According to HSE12s, AgCuTi (No. 107) has a lowest zone-centre optic mode frequency (negative when imaginary) of 159.8 cm^-1. At the PBEsol level, Hg6S5Se (No. 160) (remark: metallic, and in good metals electrons carry most of the heat; the lattice part leaves out scattering by electrons, so may be too high) shows a lowest zone-centre optic mode frequency (negative when imaginary) of 16.47 cm^-1, an average lattice thermal conductivity at 300 K of 0.831 W/m·K, a lattice thermal conductivity κ⊥ (normal to c) at 300 K of 0.833 W/m·K, a κL,c(300 K) of 0.827 W/m·K and a direction-averaged lattice contribution to the thermal conductivity at 300 K with every element isotopically pure of 0.833 W/m·K. According to PET-MAD-S 1.6 (machine-learned potential), SnSi3 (No. 8) (lattice fixed to that of GeSi3) has a lowest zone-centre optic mode frequency (negative when imaginary) of 48.13 cm^-1. At the r2SCAN level, ScNaAs2O7 (No. 5) shows a lowest zone-centre optic mode frequency (negative when imaginary) of 25.65 cm^-1, a mean high-frequency relative permittivity of 3.131 and a directionally averaged long-wavelength refractive index of 1.769.